## InAl2N3 (Cm, No. 8), neutral missing N atom (VN) (site 3 of 6), calculated in a cell of 36 atoms
DFT (LDA) results
average outward breathing displacement of the defect's nearest neighbours: 0.016 angstrom
displacement d_max of the most displaced host atom: 0.234 angstrom

## TaSi3C4 (P3m1, No. 156)
GFN1-xTB (tight binding) results
mean density of states in a window of roughly ±0.4 eV centred on EF: 0.345 states/eV per atom